When orthorhombic ScInAuAl (Pmmm, orthorhombic) is calculated with HSE06, the Debye temperature derived from elastic moduli is 307.6 K.
When orthorhombic Ta<sub>2</sub>Ni (Fmmm, orthorhombic) is calculated with PET-OMat-S (machine-learned potential) (remark: without LO-TO splitting), the highest-frequency Γ mode without LO–TO splitting is 212 1/cm.